[DFT-PBEsol] monoclinic Ge1 O8 Ti3 (space group #5) (remark: doubtful): m_h* (harmonic average over directions) = 1.595 m_e
[AM05] 2H-CuInO2 (space group P63/mmc): calculated bandgap = 0.37 eV
[hybrid DFT (HSE06)] monoclinic Al1 Cu1 O8 W2 (space group #3), at the lattice parameters of CuGaW2O8: calculated E_g^dir = 1.577 eV
[DFT-PBE] orthorhombic Hf2 Nb1 O8 Zr1 (space group #25), under biaxial strain of +2% in the (001) plane: elastic strain energy = 14.76 meV per atom, mean in-plane stress σ_∥ (positive = tensile) = 10.56 GPa